mBEEF predicts that indium aluminum phosphide (InAlP2) [P3m1] (under 1 GPa) has a calculated minimum direct band gap of 2.248 eV. Experiment gives Al0.5In0.5P (alloy, F-43m) a smallest direct gap of 2.61 eV (film, 6e+17 carriers per cm³, p-type cladding layer in laser structure, photoreflectance). DFT-r2SCAN predicts that ZrPd4Pt4 [Cm] has an average distance from Pt to its 12 nearest neighbors of 2.802 Å and an average distance from Pd to its 12 nearest neighbors of 2.802 Å. DFT-r2SCAN gives Sr4B2O6BrCl [P3m1] (keeping the Ba4B2O6BrCl lattice) (remark: without LO-TO splitting) a top zone-centre optical mode of 1184 cm-1. PET-OMat-S (machine-learned potential) predicts that Pb4STe3 [C2/m] has a volume per atom of 33.2 Å³ per atom.